AlB3As4 (space group R3m), at 10 GPa by DFT (PBEsol) -> lowest optical phonon frequency at Γ (imaginary shown as negative) 54.53 cm⁻¹
LaCu2BiO2Se2 (space group #99) by HSE06 hybrid DFT -> atomic volume 17.8 Å^3/atom
ScAlO3 (space group #11) by r2SCAN+D3(BJ)-ATM -> lowest optical phonon frequency at Γ (imaginary shown as negative) 123.9 cm⁻¹, direction-averaged optical dielectric constant 3.320, static refractive index n(0) averaged over directions 1.822
PbCO2Cl (space group C2/m), +2% biaxial strain in the (010) plane by SOGGA -> direction-averaged optical dielectric constant 4.484, static refractive index n(0) averaged over directions 2.118
CuNbO3 (space group #12), +1.5% biaxial strain in the (100) plane by r2SCAN meta-GGA -> strain energy per atom 1.742 meV/atom, half-trace of the in-plane stress tensor (compression negative) 1.352 GPa
Mg2AgGaTe4 (space group #121) by r2SCAN meta-GGA -> conduction-band effective mass 0.17 m_0
TiNbZn6 (space group P4/mmm) by TPSS -> mean density of states in a window of roughly ±0.2 eV centred on EF 0.555 states/eV per atom
VRh2Cu (space group Ama2), on the lattice of VRh2Pt by DFT (PBEsol) -> calculated Eg 0.00 eV
KZrNO5 (space group #15) by r2SCAN meta-GGA -> D_calc 3.749 g/cc, ⟨dNN⟩ 1.655 Å, lattice parameter a 6.806 Å, unit-cell edge length b 8.914 Å, c lattice constant 7.379 Å, interaxial angle β in the conventional cell 117.4 degrees
CeCuOTe (space group P4/nmm) by HSE06 hybrid DFT -> magnetic moment 0.25 μ_B/atom
KRbLaYTe4 (space group #10), -0.8% biaxial strain in the (001) plane by r2SCAN meta-GGA -> strain energy per atom 0.884 meV/atom, half-trace of the in-plane stress tensor (compression negative) -0.462 GPa
TiNb2C2 (space group Immm) by r2SCAN+rVV10 -> atomic volume 12.8 Å^3/atom
SnHfO3 (space group #160), -4.5% biaxial strain in the (0001) plane by PET-OMAD-S (machine-learned potential) -> strain energy per atom 53.01 meV/atom, half-trace of the in-plane stress tensor (compression negative) -13.48 GPa
Mo2RhNi (space group P4/mmm) by DFT (PBEsol) -> bulk modulus K 279 GPa
Pb2SeTe (space group #166), -1.5% biaxial strain in the (0001) plane by r2SCAN meta-GGA -> lattice parameter a 4.427 Å, c lattice constant 44.68 Å, D_calc 8.158 g/cc, ⟨dNN⟩ 3.144 Å, min. Te–1NN distance 3.229 Å, first-shell Te bond distance (max.) 3.233 Å
HfGaSi (space group #74) by DFT (PBEsol) -> formation energy -0.28 eV per atom
HfZrPtS6 (space group #156) by r2SCAN+D3(BJ) -> directional harmonic mean hole mass ⟨1/mh*⟩⁻¹ 1.035 m_0
BiTeF (space group #186) by DFT (PBEsol) -> directional harmonic mean hole mass ⟨1/mh*⟩⁻¹ 0.451 m_0, Hill-averaged shear modulus GH 9.44 GPa, Young's modulus (Voigt–Reuss–Hill average) 25.49 GPa, C11 72.37 GPa, C12 25.93 GPa
LiN3 (space group #166) by MS-PBEl -> conduction-band effective mass 1.90 m_0
VRuAgZn (space group F-43m) by HSE06 hybrid DFT (remark: without LO-TO splitting) -> highest phonon wavenumber at q = 0 (without LO–TO splitting) 214 cm⁻¹
InGaAl2P4 (space group #82) by PET-OMAD-S (machine-learned potential) -> ΔH_mix relative to InAlP2 (I-42d) and GaAlP2 (I-42d) 6.295 meV/atom
YAlO3 (space group Imma), -1% uniaxial strain along [100] by DFT (PBEsol) (remark: without LO-TO splitting) -> highest phonon wavenumber at q = 0 (without LO–TO splitting) 766 cm⁻¹
PtNi2Ga (space group #123) by DFT-LDA -> magnetic moment 0.10 μ_B/atom
Na2ZrO3 (space group #65) by r2SCAN meta-GGA (remark: doubtful) -> directional harmonic mean hole mass ⟨1/mh*⟩⁻¹ 1.391 m_0
PbB2SO2F2 (space group Cm) by BEEF-vdW (remark: doubtful: the cell and its end members may not have kept one structure) -> ΔH_mix relative to PbB2O3F2 (P31m) and PbB2S3F2 (P31m) 33.26 meV/atom
Al3InSe4 (space group #221) by DFT (PBEsol) -> bulk modulus K 68 GPa
ZrRuNiIn (space group #216) by MACE-MPA-0 (machine-learned potential) -> Hill-averaged shear modulus GH 39.07 GPa, Young's modulus (Voigt–Reuss–Hill average) 107.7 GPa, C11 169.2 GPa, C12 136.6 GPa, C44 69.17 GPa, Poisson's ratio νH in the Hill approximation 0.378
Cd4SSe2Te (space group #115), at 6 GPa by TASK -> calculated minimum direct energy gap 2.046 eV
Zr2S3Te (space group #6) by optB88-vdW -> atomic volume 25.5 Å^3/atom
CsGaSe2 (space group #5) by DFT (PBEsol) -> lowest optical phonon frequency at Γ (imaginary shown as negative) 22.75 cm⁻¹, direction-averaged optical dielectric constant 4.035, static refractive index n(0) averaged over directions 2.009
Na2Hg2TeSe (space group #12) by LMBJ -> directional harmonic mean hole mass ⟨1/mh*⟩⁻¹ 0.532 m_0
Ce2O2Se (space group #164), on the lattice of Ce2O2S by DFT (PBEsol) -> magnetic moment 0.39 μ_B/atom